{"compound": "CuGe2Hf (100) surface", "space_group": "P4/nmm, no. 129", "system": "thickness t = 9.4 Å", "method": "HISS+SOC", "DOS near EF (about ±0.2 eV) [states/eV per atom]": 0.351}
{"compound": "Co4CuPt5 (101) surface", "space_group": "P4/mmm, no. 123", "system": "thickness t = 10.6 Å", "method": "r²SCAN", "DOS near EF (about ±0.2 eV) [states/eV per atom]": 0.681, "DOS spin polarization near EF [%]": -46.78, "max. atomic spin moment ms [μ_B]": 2.241}
{"compound": "Co2CuPt2 (110) surface", "space_group": "Imm2, no. 44", "system": "thickness t = 8.5 Å", "method": "HISS", "remark": "doubtful: the run may have ended in a false, metastable or unconverged electronic or spin state", "DOS near EF (about ±0.2 eV) [states/eV per atom]": 0.243, "DOS spin polarization near EF [%]": 8.63, "max. atomic spin moment ms [μ_B]": 2.428}
{"compound": "AsHfSbZr (11-20) surface", "space_group": "P-3m1, no. 164", "system": "thickness t = 3.9 Å", "method": "HSE", "DOS near EF (about ±0.2 eV) [states/eV per atom]": 0.412}
{"compound": "Y5Te", "system": "(110) film, about 13 Å thick, with Sc for the outermost Y", "method": "GGA-PBEsol", "DOS near EF (about ±0.2 eV) [states/eV per atom]": 1.463}
{"compound": "face-centered cubic gold (10-11) surface", "system": "thickness t = 12.1 Å", "method": "LDA", "DOS near EF (about ±0.2 eV) [states/eV per atom]": 0.303}
{"compound": "C2OZr4", "space_group": "C2/m, no. 12", "method": "HSE", "DOS near EF (about ±0.2 eV) [states/eV per atom]": 0.271}
{"compound": "AgAuInPd (100) surface", "space_group": "I-4m2, no. 119", "system": "thickness t = 6.2 Å", "method": "r2SCAN+SOC", "DOS near EF (about ±0.2 eV) [states/eV per atom]": 0.346}